## alumina (R-3c), decohesion at a (01-12) layer of calcium atoms substituting for aluminum, corundum-type structure, 2.05 Ca per nm² or 1 per 2 primitive cells of the plane, neutral cell, cut between atomic planes 1.35 Å apart, with O outermost on both sides
r²SCAN results
remark: not checked against measurements; may depend on the slab's thickness
change in relaxed cleavage energy per calcium atom (energy of segregation from the crystal to the cleaved surface, negative means embrittlement): -3.11 eV
relative change in relaxed work of separation with respect to the pure crystal: -26.0 %
relaxed work of separation W_sep (both surfaces combined): 2.91 J/m^2